DFT results

r2SCAN predicts that C on B's site in Al7BN8 (Cm) (an ordered alloy) has a number of unpaired electrons in the +1 charge state of 0.0, a number of unpaired electrons in the 0 charge state of 1, a number of unpaired electrons in the -1 charge state of 0.0 and a local magnetic moment on the C atom in charge state 0, within its PAW sphere of 0.46 μ_B. r2SCAN gives Ru on Ge's site in α-quartz GeO2 (P3121) (remark: the spin is unsure) a number of unpaired electrons in the +3 charge state of 1, a number of unpaired electrons in the +2 charge state of 2, a number of unpaired electrons in the +1 charge state of 1, a number of unpaired electrons in the -1 charge state of 1, a number of unpaired electrons in the -2 charge state of 2 and a local magnetic moment on the Ru atom in charge state +3, within its PAW sphere of 0.45 μ_B. r2SCAN gives Ce on Ga's site in ZnInGaO4 (R3m) a number of unpaired electrons in the +1 charge state of 0.0 and a number of unpaired electrons in the 0 charge state of 1. r2SCAN predicts that C_{O} in baddeleyite (ZrO2) (4e site, 3 Zr + 1 O neighbors, mean distance 2.21 Å) has a number of unpaired electrons in the +6 charge state of 0.0, a number of unpaired electrons in the +4 charge state of 0.0, a number of unpaired electrons in the +3 charge state of 1, a number of unpaired electrons in the +2 charge state of 0.0, a number of unpaired electrons in the +1 charge state of 1 and a number of unpaired electrons in the 0 charge state of 0.0. r2SCAN predicts that Mo_{Pb} in tetragonal perovskite PbTiO3 (remark: the spin is unsure) has a number of unpaired electrons in the +4 charge state of 0.0, a number of unpaired electrons in the +3 charge state of 1, a number of unpaired electrons in the +2 charge state of 2, a local magnetic moment on the Mo atom in charge state +3, within its PAW sphere of 0.86 μ_B and a local magnetic moment on the Mo atom in charge state +2, within its PAW sphere of 1.70 μ_B. r2SCAN gives Cd_{Hf} in monoclinic HfO2 (#14) a number of unpaired electrons in the 0 charge state of 0.0, a number of unpaired electrons in the -1 charge state of 1 and a number of unpaired electrons in the -2 charge state of 0.0. r2SCAN gives Cl_{i} in diamond (C) (remark: the spin is unsure; a lower state may be missing) a number of unpaired electrons in the +1 charge state of 0.0, a number of unpaired electrons in the 0 charge state of 1, a number of unpaired electrons in the -1 charge state of 0.0 and a local magnetic moment on the Cl atom in charge state 0, within its PAW sphere of 0.00 μ_B. r2SCAN gives Mn_{i} in zinc blende Ge0.5Si0.5 (#216) (remark: a lower state may be missing) a number of unpaired electrons in the +2 charge state of 5, a number of unpaired electrons in the +1 charge state of 4, a number of unpaired electrons in the 0 charge state of 3, a local magnetic moment on the Mn atom in charge state +2, within its PAW sphere of 3.92 μ_B, a local magnetic moment on the Mn atom in charge state +1, within its PAW sphere of 3.41 μ_B and a local magnetic moment on the Mn atom in charge state 0, within its PAW sphere of 2.95 μ_B.